First-principles data

Compound & Space group & Method & Remark & Result \\
\hline
orthorhombic Nb-V compound NbV & No. 65 & PBE & - & volume per atom 15.9 A^3/atom \\
NaGe2 & P-3m1 & PBEsol & without LO-TO splitting & ω$_{max}$(Γ) 252 cm-1 \\